Simulation summary

r2SCAN+DMFT on the frontier bands at 600 K gives YMoO3 (Pnma) an instantaneous local moment along one axis by DMFT on the frontier bands of 2.96 μB.
r2SCAN+DMFT on the frontier bands at 600 K gives VMgO3 (Cmcm, orthorhombic) an instantaneous local moment along one axis by DMFT on the frontier bands of 1 μB.
r2SCAN+DMFT on the frontier bands at 600 K gives VCa2O3 (P-3m1, trigonal) an instantaneous local moment along one axis by DMFT on the frontier bands of 2.98 μB.
r2SCAN+DMFT on the frontier bands at 600 K with U = 4.2 eV and J = 0.48 eV predicts that cubic SrVO3 (Pm-3m) (u: 4.2, j: 0.48, bands: r2scan, kelvin: 600) has an instantaneous local moment along one axis by DMFT on the frontier bands of 1.01 μB.
r2SCAN+DMFT on the frontier bands at 600 K gives VAlO3 (R-3, rhombohedral) an instantaneous local moment along one axis by DMFT on the frontier bands of 1.99 μB.
r2SCAN+DMFT on the frontier bands at 600 K gives VZr15O32 (P1, triclinic) an instantaneous local moment along one axis by DMFT on the frontier bands of 1 μB.
r2SCAN+DMFT on the frontier bands at 600 K gives Al2VO5 (Cmcm) an instantaneous local moment along one axis by DMFT on the frontier bands of 1 μB.
r2SCAN+DMFT on the frontier bands at 600 K predicts that Ruddlesden-Popper bilayer calcium ruthenate (bands: r2scan, kelvin: 600) has an instantaneous local moment along one axis by DMFT on the frontier bands of 1.95 μB.
r2SCAN+DMFT on the frontier bands at 600 K predicts that V5Cs2O13 (I4mm, tetragonal) has an instantaneous local moment along one axis by DMFT on the frontier bands of 1 μB.